Crystal; Case; Method; Remark; C_Q(¹⁷O) [MHz]; ηQ
low-density amorphous InGaZnO4 (5.24 g/cm³); "O atom (bonded to 3 In and 1 Zn; 2.65 Å from the defect) at an O vacancy (charge +2; the missing O was bonded to 2 In and 2 Zn; nearest metals Zn at 2.3 Å, Zn at 3.1 Å, In at 3.1 Å and In at 3.2 Å)"; DFT-r2SCAN; "such values missed their lab check; a learned potential made the glass; the sign means little, as η is near 1"; 1.97; 0.91